Simulation summary

At the r2SCAN meta-GGA level, SrPd₅In₇ intermetallic in Imm2 shows a permittivity at 633 nm (ε1) of -8.8 and a permittivity at 633 nm (ε2) of 15.
According to r2SCAN meta-GGA, Nb₅CrRu₄ intermetallic in P4/mmm has a permittivity at 633 nm (ε1) of 7.4 and a permittivity at 633 nm (ε2) of 38.